Simulation summary

r2SCAN with semicore states run on amorphous mixed oxide of indium, gallium and zinc in the atomic proportions 1:1:4, O atom (bonded to 1 In and 3 Zn at 1.90 to 2.33 Å), quenched structure 3, no defects (remark: such values missed their lab check; a learned potential made the glass) finished: quadrupole coupling C_Q of ¹⁷O = -0.98 MHz
PBEsol on r2SCAN geometries run on Au (Fm-3m), substitutional Co solute on the Au site at a coherent (111) twin boundary (remark: not checked against measurements) finished: segregation energy (on the site nearest the fault plane, negative if bound) = 0.057 eV, segregation energy (on the lowest site near the fault, negative if bound) = 0.036 eV
optB88-vdW//rev-vdW-DF2 run on MoCl5_ads + AlH3_ads → AlH3Cl_ads + MoCl4_ads over Mo(110) (remark: this method puts whole depositions too far uphill; a bond is so stretched that an adsorbate may be little more than its pieces) finished: reaction energy (each species adsorbed separately) = -0.91 eV
r2SCAN+rVV10 run on a free-standing (110) film of 16 cation layers cut from rock salt (Fm-3m) AlN, bare (remark: not checked against measurements) finished: surface stress along the cell's 2.85 Å edge (positive if tensile) = -8.59 N/m, surface stress perpendicular to the cell's 2.85 Å edge (positive if tensile) = 11.09 N/m, magnitude of the shear surface stress along the cell's 2.85 Å edge = 0.01 N/m